{"compound": "initially bare Cu(111), after adsorbing 4.6 F per nm²", "system": "reaction 1/2 F2(g) → F(surface), 0.66 nm² cell", "method": "rev-vdW-DF2//r2SCAN+rVV10", "remark": "r2SCAN+rVV10 missed its lab check", "ΔEr averaged over coverage from 0 to this value [eV]": -2.80, "average reaction energy from 1.5 per nm² to this coverage [eV]": -2.80}
{"compound": "Cl-substituted hydroxylated MgO(111) (13.1 bridging OH/nm² before substitution, 3.3 OH/nm² replaced)", "system": "reaction OH(surface) + 1/2 Cl2(g) → Cl(surface) + 1/2 O2(g) + 1/2 H2(g), 0.92 nm² supercell", "method": "RPBE//r2SCAN+rVV10", "remark": "not checked against measurements", "ΔEr averaged over coverage from 0 to this value [eV]": 1.35}
{"compound": "initially clean Al(111) after adsorption of 4.8 F atoms per nm²", "system": "reaction F(g) → F(surface), 0.83 nm² supercell", "method": "rev-vdW-DF2//r2SCAN+rVV10", "remark": "r2SCAN+rVV10 missed its lab check; a rebuilt layer, which a real surface needn't reach", "ΔEr averaged over coverage from 0 to this value [eV]": -5.55}
{"compound": "initially bare wurtzite ZnO(10-10) after replacing 6.0 O per nm² by 2 Cl apiece", "system": "reaction O(surface) + 2 HCl(g) → 2 Cl(surface) + H2O(g), 1.34 nm² supercell", "method": "rev-vdW-DF2//r2SCAN+rVV10", "remark": "not checked against measurements", "ΔEr averaged over coverage from 0 to this value [eV]": -2.11, "average reaction energy from 4.5 per nm² to this coverage [eV]": -2.00}